Computed values

Task: estimate the HSE06 result for NiAl2 (Cmmm).
Answer: computed band gap 0.00 eV

Q: What does SCAN give for Li2In2Se3Te (C2)?
A: The computed band gap is 1.87 eV.

Task: estimate the RS-DDH result for Ba5SeS3Te (Cm).
Answer: computed band gap 3.20 eV

Task: estimate the HSE06 result for SrRh2As2 (I4/mmm) (+3.6% uniaxial strain along [001], other dimensions held).
Answer: computed band gap 0.00 eV

Experimentally, AlAs (F-43m) has a band gap of 2.16 eV (298 K).
Q: What does evGW@r²SCAN give for AlAs (P42/mnm)?
A: The computed band gap is 2.32 eV.

Task: estimate the r²SCAN+SOC result for NbRu2In (I4/mmm).
Answer: computed band gap 0.00 eV

Q: What does PBEsol give for WCuAl (P3112)?
A: The computed band gap is 0.00 eV.

Measurements on V3Pd (A15, Pm-3n) find a band gap of 0 eV (a metal, no gap).
Task: estimate the r2SCAN result for V3Pd (Cmmm).
Answer: computed band gap 0.00 eV

Task: estimate the sX-LDA result for In2Ga2PSb3 (R3m).
Answer: computed band gap 0.00 eV

Task: estimate the PBEsol result for CaMgSeS (Amm2) (ε = -3.6% along [010], all other strain components zero).
Answer: computed band gap 2.40 eV

When TaSi2 (P6222) is measured, the band gap is 0 eV (a metal, no gap).
Task: estimate the HSE12s+SOC result for TaSi2 (Cmcm).
Answer: computed band gap 0.00 eV

Q: What does HSE06 give for CaPdAuGa (R3m)?
A: The computed band gap is 0.00 eV.